r2SCAN+rVV10 with HSE06 band edges gives I41/amd ZrSiO4(100) on Fm-3m CaF2(111) a valence band lineup (ZrSiO<sub>4</sub> measured from CaF<sub>2</sub>) of 1.34 eV and a conduction band lineup (ZrSiO<sub>4</sub> measured from CaF<sub>2</sub>) of -1.66 eV.